1. an O vacancy with added 2 H near the interface of amorphous SiO2 on amorphous InGaZnO4, 2.2 Å into the amorphous InGaZnO4 from interface 1: HSE06 (remark: one site in one model; a lower structure may be missing; the passivant doesn't stay bonded at the defect; includes a wider rearrangement of the stack; an unsure charge correction; not checked against measurements) E_reaction (passivation, H2 reservoir) at EF = E_midgap of amorphous InGaZnO4, negative for exothermic -4.25 eV